DFT results

Within HSE06 on r2SCAN geometries, an In atom (bonded to 6 O; 3.94 Å from the defect) at interstitial H (charge -1; as H on metal; nearest metals Zn at 1.6 Å, Zn at 1.8 Å, In at 2.7 Å, In at 2.7 Å and Zn at 3.2 Å) in glassy InGaZnO$_{4}$ (remark: such values missed their lab check, which had only other elements; a learned potential made the glass; usually not the lowest form at this charge; includes a lasting rearrangement of the glass) is found to have a ¹¹⁵In quadrupolar coupling constant C_Q of -119 MHz.